1. HgBe3S2Se2 (space group Pmm2), -0.8% biaxial strain in the (001) plane: DFT (PBEsol) energy relative to the unstrained structure 0.822 meV atom⁻¹, half-trace of the in-plane stress tensor (compression negative) -0.929 GPa
2. intermetallic BaIr2Ru (space group R3m, #160): vdW-DF-C09 D(E) averaged from about 0.2 eV below to about 0.2 eV above EF 1.222 states/eV per atom, average Fermi velocity 2.653 10⁵ m/s
3. intermetallic Ti4PdAg3 (space group P4/mmm, #123): r2SCAN meta-GGA mean atomic volume 16 A^3/atom
4. intermetallic Y2Ni2Sn (space group Immm, #71): DFT (PBEsol) mean atomic volume 19 A^3/atom
5. In2MgS2SeTe (space group P1, #1), lattice parameters set to MgGa2SeS2Te values: r2SCAN meta-GGA mean NN distance 2.482 Å, average of the 4 shortest interatomic distances from the In site 2.548 Å
6. TaTiSi4 (space group Cm): HSE06 hybrid DFT (remark: doubtful: it includes the strain energy of another functional's geometry) formation energy -0.1 eV/atom
7. Heusler FeCo2Ge (space group Fm-3m), +0.8% uniaxial strain along [111]: HSE06 hybrid DFT lowest optical phonon frequency at Γ (imaginary shown as negative) 197.5 cm^-1
8. intermetallic Zr2PdAl3 (space group R-3m, #166): r2SCAN meta-GGA lowest optical phonon frequency at Γ (imaginary shown as negative) 121.1 cm^-1